Computed values

crystal	space group	case	method	shortest Mn–Se bond length, q = 0 [angstrom]	Mn dopant offset from the lattice site at q = 0 [angstrom]
wurtzite CdSe	P63mc	Mn on Cd's site	hybrid DFT (HSE06)	2.56	0.01